Calculated properties

3C-carborundum, gold on the carbon site (Au_C), charge +2, 1 unpaired electron; r2SCAN (remark: rough, as its electronic state depends on the k-points; its structure depends on the supercell's size); minimum principal value of the onsite force-constant tensor Φii of the gold atom: 15.9 eV/Å²; on-site IFC of Au (intermediate axis): 15.9 eV/Å²; on-site spring constant k_max of gold in the direction of greatest stiffness: 20.6 eV/Å²